DFT results

Q: What does r2SCAN give for the (001) facet of tetragonal MnGa2Se4 (manganese gallium selenide) (I-4, #82) (top layer half a layer of Ga, then 2 Se, from the bulk band edges)?
A: The electron affinity is 3.78 eV.

Task: estimate the HSE06 result for the (010) surface of GeB3 (Imma) (ending in half a plane of Ge over Ge, from the bulk band edges).
Answer: electron affinity 3.36 eV

Task: estimate the HSE06 result for the (001) facet of monoclinic La5 N1 O2 S4 (C2/m, #12) (top layer half a layer of S, then S and La, from the bulk band edges).
Answer: electron affinity 3.68 eV

Task: estimate the HSE06 result for the (10-14) facet of rhombohedral NaTmS2 (sodium thulium sulfide) (R-3m, #166) (top layer S, then NaTm, from the bulk band edges) (remark: 4f levels left out).
Answer: electron affinity 2.56 eV

Task: estimate the HSE06 result for the (201) facet of monoclinic Sr2AgAuO4 (strontium silver gold oxide) (C2/m, #12) (top layer O, then Sr2AgAuO2, from the bulk band edges).
Answer: electron affinity 2.28 eV

Task: estimate the r²SCAN+rVV10 result for the (001) facet of tetragonal Ag2 Hg1 Si1 Te4 (I-42m, #121) (top layer half a layer of Ag, then 2 Te, from the bulk band edges).
Answer: electron affinity 4.53 eV

Task: estimate the HSE06 result for the (100) surface of KLiYF5 (P21/c) (ending in KF over F, from the bulk band edges).
Answer: electron affinity -0.23 eV

Task: estimate the HSE06 result for the (110) facet of tetragonal In2 S2 Te1 (I4_1md, #109) (top layer In, then half a layer of S and Te, from the bulk band edges).
Answer: electron affinity 3.57 eV

Task: estimate the HSE06 result for the (010) surface of HgZn3S4 (Pmn21) (ending in Zn2S2 over S, from the bulk band edges).
Answer: electron affinity 4.20 eV

Q: What does HSE06 give for the (100) facet of monoclinic BiSc3S6 (bismuth scandium sulfide) (P2_1/m, #11) (top layer S, then Sc, S and S, from the bulk band edges)?
A: The electron affinity is 3.48 eV.

Task: estimate the r2SCAN result for the (112) facet of tetragonal BaMg2F6 (barium magnesium fluoride) (P4/mmm, #123) (top layer Mg, then 2 F, from the bulk band edges).
Answer: electron affinity 0.45 eV

Q: What does r2SCAN give for the (11-1) surface of petedunnite (CaZnSi2O6) (C2/c) (ending in Si over 2 O, from the bulk band edges)?
A: The electron affinity is 2.03 eV.